B1 lead monosulfide, substitutional As impurity at the S site (As_{S}), 1 of 16 replaced by PBE -> lattice constant a 6.006 Å, mean distance from the doped site to its 6 nearest neighbours 2.999 Å, change in volume per atom -0.117 %
WNbVTaO8 in Imm2, No. 44 by rev-vdW-DF2+U -> density of states within about 0.4 eV of the Fermi level 0.294 states/eV per atom
Ti2ZrCN2 in I4mm, (110) surface, 4.4 Å film by r²SCAN -> mean distance to the nearest neighbour 2.083 Å, distance between the film's outermost nuclei 2.308 Å, shortest distance between two atoms 2.035 Å
Al4PtCo2Ru in Cmmm, No. 65, neutral Co-on-Pt antisite defect (Co_{Pt}), 32-atom supercell at -1.5% (001) epitaxial strain, {100} in tetragonal indexing by PBEsol -> mean outward shift of the defect site's first shell of neighbours -0.042 Å, largest shift of a host atom 0.077 Å
rutile vanadium(IV) oxide in P42/mnm, No. 136, (100)-oriented surface, slab thickness = 4.5 Å by PBEsol (remark: doubtful: differences from other cells or methods may come from unequal k-meshes, smearings or other settings) -> largest spin moment on one atom 0.769 μB
SnSSe in Cm, No. 8, freestanding sheet, 2-layer slab by PBE+D3 (remark: doubtful) -> ionization potential 6.04 eV
Cd2Mg3O5 in Immm, No. 71, (010)-oriented surface, slab thickness = 8.9 Å by r2SCAN+D3(BJ)-ATM -> surface energy 0.98 J/m2
rock-salt SrTe in Fm-3m by PBE -> volume 37.9 Å³/atom
ReMoS3Se in Pm, No. 6 by revPBE -> density of states within about 0.4 eV of the Fermi level 0.413 states/eV per atom
aluminium monoselenide in C2/m, No. 12, freestanding sheet, 3-layer slab by HSE06@PBE -> electron affinity 3.26 eV
Pb2SSe in P4/mmm, No. 123, (110)-oriented surface, slab thickness = 9.0 Å by PBEsol -> electron affinity 3.74 eV
AlYGaScN4 in Pm, No. 6 by GW (G₀W₀@PBE) -> computed band gap 2.75 eV